First-principles data

Formula, Space group, Theory, Remark, Highest phonon wavenumber at q = 0 (without LO–TO splitting) [cm^-1]
cubic Ti2In2O7, "Fd-3m, #227", r2SCANh, without LO-TO splitting, 827